Computed values

FeRuLaSi$_2$ (I-4m2)
functional: hybrid DFT (HSE06)
density of states within about 0.4 eV of the Fermi level: 0.364 states/eV per atom

ordered NbMoS$_{1.5}$Se$_{2.5}$ (P3m1)
functional: BEEF-vdW
density of states within about 0.4 eV of the Fermi level: 0.438 states/eV per atom

PbTl$_2$NiO$_6$ (C2)
functional: r2SCAN+rVV10
density of states within about 0.4 eV of the Fermi level: 0.500 states/eV per atom

Ni$_3$PdGeSi$_3$ (R3), neutral antisite Pd on the Ni sublattice (PdNi), 32-site supercell
functional: rVV10
remark: doubtful: the average over energy may be far from the value at the Fermi level itself, and can even change the other way
density of states within about 0.4 eV of the Fermi level: 0.399 states/eV per atom

Ti3CrN4 (Pmmm)
functional: DFT (PBEsol)
density of states within about 0.4 eV of the Fermi level: 0.463 states/eV per atom
spin polarisation near the Fermi level: 6.85 %
largest spin moment on one atom: 1.877 μB

SnInTi$_4$C$_2$ (P-6m2)
functional: mTASK
density of states within about 0.4 eV of the Fermi level: 0.364 states/eV per atom

Mo$_3$TiZr$_2$N$_6$ (P312)
functional: DFT (PBEsol)
density of states within about 0.4 eV of the Fermi level: 0.337 states/eV per atom

Ta2W2S7Te (P3m1), V substituting for W (next to 3 S and 3 Te), 1 in 8
functional: rVV10
density of states within about 0.4 eV of the Fermi level: 0.479 states/eV per atom

ordered Ta$_{0.5}$Nb$_{0.5}$C (P-3m1), O on the C site (OC) (next to 4 Nb and 1 Ta), doped with 6.25% oxygen
functional: DFT (PBEsol)
remark: doubtful: differences from other cells or methods may come from unequal k-meshes, smearings or other settings
density of states within about 0.4 eV of the Fermi level: 0.423 states/eV per atom

Y4SiSb2 (I-42d), Hf substituting for Y, 1 in 16
functional: r2SCAN+D3(BJ)
density of states within about 0.4 eV of the Fermi level: 0.758 states/eV per atom

Ni$_2$PtPdCs$_4$H$_{12}$ (C2/m)
functional: DFT (r2SCAN)
density of states within about 0.4 eV of the Fermi level: 0.147 states/eV per atom
energy of mixing from Cs2PdNiH6 and Cs2PtNiH6 in the P-3m1 structure: 8.330 meV/atom

ZrTe$_3$ (P2$_1$/m)
functional: HSE06+D3(BJ)
density of states within about 0.4 eV of the Fermi level: 0.215 states/eV per atom

Pb$_3$NiY$_5$ (P6$_3$/mcm), Au on the Ni site (AuNi), 1/4 substitution
functional: optB86b-vdW
density of states within about 0.4 eV of the Fermi level: 0.777 states/eV per atom

Ti$_5$C$_3$P$_2$ (R-3m), Si on the C site (SiC) (site 1 of 2), 1/12 substitution
functional: DFT (LDA)
density of states within about 0.4 eV of the Fermi level: 0.428 states/eV per atom

WP2 (C2/m), Ag substituting for W, 16.7% Ag
functional: DFT (LDA)
density of states within about 0.4 eV of the Fermi level: 0.361 states/eV per atom

IrSc$_3$O$_7$ (C222$_1$), neutral antisite Sc on the Ir sublattice (ScIr), 44-site supercell
functional: DFT (r2SCAN)
remark: not the ground state; doubtful: the average over energy may be far from the value at the Fermi level itself, and can even change the other way
density of states within about 0.4 eV of the Fermi level: 0.144 states/eV per atom
spin polarisation near the Fermi level: -47.11 %